Calculations on the reaction C2H5* + H2 → C2H6 + H* at a full inhibitor layer of iodoethane (bound by EtI → C2H5* + I*; 2.7 per nm²) on bare Cu(111) (1.48 nm² cell, gas at 10 Pa) with transition-state theory on rev-vdW-DF2//r2SCAN+rVV10 (remark: r2SCAN+rVV10 missed its lab check on layers' densities and losses) yield a log10 of the net rate per site in s⁻¹, ignoring competing reactions (150 °C) of -4.6, a log10 of the net rate per site in s⁻¹, ignoring competing reactions (250 °C) of -3.1, a log10 of the net rate per site in s⁻¹, ignoring competing reactions (350 °C) of -2.1 and a log10 of the net rate per site in s⁻¹, ignoring competing reactions (450 °C) of -1.3.
Calculations on the reaction Zr(NMe2)4 → C8H23N4Zr* + H* (by C-H scission; Zr(NMe2)4 = tetrakis(dimethylamido)zirconium) on bare Co(0001) (0.84 nm² cell) with RPBE//r2SCAN+rVV10 (remark: not checked against measurements) yield a reaction energy (from the separated reactants to the adsorbed products, with the surface annealed) of 0.90 eV.
Calculations on a rhenium dopant on a zirconium site (Re_Zr) in m-ZrO2 (net spin 1 μB at charge +2 and 2 μB at charge +1) with HISS (remark: the host also self-traps holes; such barriers missed their lab check, and real ones can be far lower) yield a Marcus capture barrier (hole capture at charge +1) of 0.32 eV.
With r2SCAN + T-matrix and Boltzmann transport, we obtain for As on P's site in zinc-blende AlP (F-43m) (neutral, 1e20 defects/cm³) (remark: this method missed its lab check) a mean phonon-defect scattering rate from the mass change alone (1 THz) of 0.096 ns⁻¹, a mean phonon-defect scattering rate from the mass change alone (1.5 THz) of 0.60 ns⁻¹, a mean phonon-defect scattering rate from the mass change alone (2 THz) of 2.6 ns⁻¹, a mean phonon-defect scattering rate from the mass change alone (3 THz) of 43 ns⁻¹, a mean phonon-defect scattering rate from the mass change alone (4 THz) of 60 ns⁻¹ and a mean phonon-defect scattering rate from the mass change alone (6 THz) of 30 ns⁻¹.
With PBE0-D4//rev-vdW-DF2, we obtain for the sublimation 1/3 Cu3(C5H7N2)3(s) → CuC5H7N2(g) (C5H7N2 has SMILES Cc1cc(C)[n-]n1) (molecular crystal, space group P-1, 2 formula units per primitive cell) (remark: the same calculation in rev-vdW-DF2 missed its lab check on differences between like compounds) a static sublimation energy (no vibrations) of 340.3 kJ/mol and a sublimation enthalpy at 298 K (estimated as the static energy minus 2RT) of 335.3 kJ/mol.
With scalar-relativistic MP2, we obtain for an isolated system of one neutral ruthenium atom and one neutral iridium atom (lowest electronic state found, spin-unrestricted) (remark: less sure, as one determinant describes the pair poorly; unlike r2SCAN's) a net number of unpaired spins (2 Å apart) of 1.
Calculations on the gas-phase dissociative electron attachment e⁻ + GeMeI3 → GeMeI2⁻ + I with ωB97M-V//ωB97X-D3(BJ) (remark: not checked against measurements) yield a thermochemical threshold energy at 0 K of -0.61 eV.
Calculations on CH2NH adsorbed on Pt(111) with rev-vdW-DF2 (remark: this method missed its lab check on binding energies) yield a harmonic free energy of adsorption at 10 Pa (200 °C) of -0.17 eV, a harmonic free energy of adsorption at 10 Pa (300 °C) of 0.11 eV and a harmonic free energy of adsorption at 10 Pa (400 °C) of 0.38 eV.
Calculations on the gas-phase dissociation Mo(O)Me → MoMe + O with B2GP-PLYP-D3(BJ)//ωB97X-D3(BJ) (remark: not checked against measurements) yield a bond dissociation energy at 0 K of 6.23 eV.
Calculations on an O atom (bonded to 1 In and 2 Ga at 1.80 to 2.14 Å) in indium gallium oxide (amorphous, 1 In per 1 Ga) (defect-free, quenched sample 4) with HSE06 on r2SCAN geometries (remark: such values missed their lab check; a learned potential made the glass) yield a quadrupole coupling C_Q of ¹⁷O of 6.15 MHz.
Calculations on the reaction Si-O + H2O → Si-OH + H-O of one molecule with one Si-O bond in CH2-bridged OSG (SiCOH) with CH2 at 25% of the bridging sites (modeled as Si32C16O48H32) (at one 1.63 Å bond picked as typical, with the attacked Si bonded to 4 O, and the leaving O to 2 Si at an angle of 144° to the bond) with r2SCAN on r2SCAN+rVV10 geometries (remark: barely checked against measurements; the glass is a bond-switching model; probably about 0.2 eV too low, to judge by coupled cluster on molecules) yield a transition-state energy (relative to the free gas and the empty glass) of 1.63 eV and an activation barrier (from the molecule's lowest state beside the bond) of 1.92 eV.
Calculations on the reaction Ru(C6H6)(chd) → Ru(C6H6)* + chd (Ru(C6H6)(chd) = (benzene)(1,3-cyclohexadiene)ruthenium) at a full inhibitor layer of acetylacetone (enol) (bound by Hacac + NH2* → C5H7O2* + NH3; 3.4 per nm²) on a-Si3N4 with 4.3 NH2/nm² and 4.3 NH/nm² (1.16 nm² cell) with HSE06-D3(BJ)//r2SCAN+rVV10 (remark: not checked against measurements; a structure isn't fully relaxed; from a constrained structure, not a true saddle; its edge-sharing tetrahedra may be unusually reactive; one patch of a glass that a learned potential made; other bonds change too; the slab has a lower form) yield a transition-state energy (relative to the separated reactants) of 6.96 eV, an activation barrier (from the adsorbed state) of 7.60 eV and a shift of the transition-state energy by the inhibitor (inhibited less uninhibited surface, each at its best site) of 5.29 eV.
Calculations on GeCl3I⁻(g) → GeCl3⁻(g) + I(g) with ωB97M-V//ωB97X-D3(BJ) (remark: not checked against measurements) yield a dissociation energy at 0 K of 0.82 eV.
Calculations on a nitrogen dopant on an oxygen site (N_O) in monoclinic HfO2 (on the O site with 3 Hf neighbours at a mean 2.08 Å, net spin 0 μB at charge +5 and 1 μB at charge +4) with DD-r2SCAN (remark: it has rearranged away from the named sites; an unsure charge correction; the host also self-traps holes; such values missed their lab check) yield a vertical photoionization energy (hole release from charge +5) of 2.31 eV.
With DD-r2SCAN, we obtain for substitutional nickel (Ni_Si) in diamond cubic Si (Fd-3m) (net spin 0 μB at charge 0 and 1 μB at charge -1) (remark: the spin is unsure; other motions may carry the capture; the carrier changes its orbital on the way; such barriers missed their lab check, and real ones can be far lower) a Marcus capture barrier (hole capture at charge -1) of 0.39 eV.
With transition-state theory on HSE06-D3(BJ)//r2SCAN+rVV10, we obtain for the reaction O-H* + Ru(tmm)(CO)3 → O-Ru(CO)3(tmm·H)* (Ru(tmm)(CO)3 = tricarbonyl(trimethylenemethane)ruthenium) at a full inhibitor layer of (3-aminopropyl)triethoxysilane (bound by APTES + H* → SiC7H18NO2* + C2H6O; 1.4 per nm²) on a-SiO2 (4.1 OH/nm²) (1.45 nm² cell, gas at 10 Pa) (remark: not checked against measurements; an unconfirmed saddle; one patch of a glass that a learned potential made; the slab has a lower form; with estimated vibrations) a log10 of the rate constant of the reaction from the adsorbed state in s⁻¹ (250 °C) of -6.2.
Calculations on CF4 on (2×1) Si0.5Ge0.5(100) with the dimer dangling bonds saturated by chlorine, one Cl per dimer atom (coverage 0.82 per nm², intact) with r2SCAN+rVV10 (remark: one random arrangement of the alloy) yield a deformation energy of the surface of 0.00 eV, a deformation energy of the adsorbate of 0.00 eV, an interaction energy of the deformed adsorbate and surface of -0.16 eV, a nonlocal dispersion term of the adsorption energy of -0.11 eV, a zero-point energy change on adsorption of 0.01 eV and a highest harmonic wavenumber of the adsorbate of 1240 cm-1.
With HSE06 ΔSCF on r2SCAN geometries, we obtain for a zinc dopant on an aluminum site (Zn_Al) in alpha-Al2O3 (R-3c) (charge -1, atom: O with 3 Al at 1.81 to 1.92 Å and 1 Zn at 2.19 Å, 2.2 Å from the defect) (remark: such values missed their lab check) a core-level O 1s binding-energy shift (relative to the perfect crystal) of -0.97 eV.
Calculations on gaseous SiI4 (10 Pa in 100 Pa of N2) with unimolecular rate theory on CCSD(T)//PBE0-D3(BJ) (remark: the same calculation in ωB97M-V missed its lab check on main-group rates) yield a log10 of an upper bound on the total one-step unimolecular decomposition rate in s⁻¹ (100 °C) of -21.1, a log10 of an upper bound on the total one-step unimolecular decomposition rate in s⁻¹ (200 °C) of -13.7, a log10 of an upper bound on the total one-step unimolecular decomposition rate in s⁻¹ (300 °C) of -9.0, a log10 of an upper bound on the total one-step unimolecular decomposition rate in s⁻¹ (400 °C) of -5.8 and a temperature at which an upper bound on the total one-step unimolecular decomposition rate reaches 0.01 s⁻¹ of 585 °C.
With DD-PBE0, we obtain for 1:1:1 amorphous In-Al-Zn oxide (In:Al:Zn atomic ratio) (remark: a learned potential made the glass; not checked against measurements) an electronic dielectric constant of 3.29.
Calculations on the aqueous conversion of [Cu(NO3)(H2O)3] (tetrahedral, singlet, ligand bound by 1 O) to [Cu(NO3)(H2O)2] (T-shaped, singlet, ligand bound by 1 O) (balanced by liquid water; ligand, in any protonation state: nitrate) with ωB97M-V/SMD//B3LYP-D4 with no outer waters (remark: not checked against measurements) yield a standard Gibbs energy change at 25 °C of -3.5 kJ/mol.
With DFT (r2SCAN), we obtain for an oxygen vacancy (V_O) in HfZrO4 (Pc) (on the O site with 2 Hf + 2 Zr neighbours at a mean 2.19 Å, net spin 0 μB at charge 0 and 1 μB at charge -1, in a metastable form at charge 0) (remark: from an extrapolated curve; such barriers missed their lab check, and real ones can be far lower) a classical capture barrier from the configuration-coordinate curves (electron capture at charge 0) of 0.07 eV and a Marcus capture barrier (electron capture at charge 0) of 0.08 eV.
Calculations on an O atom (bonded to 2 In and 1 Ga at 1.84 to 2.12 Å) in a-InGaZnO4 obtained at a quenching rate of 3 K ps⁻¹ (defect-free, quenched sample 4) with DFT (r2SCAN) (remark: such values missed their lab check; a learned potential made the glass) yield a quadrupole coupling C_Q of ¹⁷O of 5.12 MHz and a field-gradient asymmetry η of 0.48.
Calculations on hydrogen in an interstitial position complexed with hydrogen in an interstitial position (H_i–H_i) in hexagonal La2O3 (charge -1, spin 1/2, about C2 symmetry, nucleus: H with 6 O at 2.46 to 2.47 Å and 6 La at 2.71 to 2.77 Å, part of the defect and with the most spin) with hybrid DFT (HSE06) (remark: this charge is never the stable one) yield an isotropic ¹H hyperfine coupling a of 1163 MHz, an axial ¹H hyperfine coupling b (A∥ = a + 2b) of 2.34 MHz, a net spin on the atom (in its Voronoi cell) of 0.657 electrons and a net s spin on the atom (in its PAW sphere) of 0.311 electrons.